crystal, space group, case, theory, result
Ca2Rh6B, #225, -, r2SCAN, electronic density of states near the Fermi level (within about 0.2 eV) 0.649 states/eV per atom
chalcopyrite MgSiP2, -, "Na_Mg center, site fraction 1/16", HSE06, maximum site-projected spin moment 0.077 Bohr magnetons